## Ba3Zn2P4 [C2/m, no. 12]
GGA-PBEsol results
mean atomic volume: 25 A^3/atom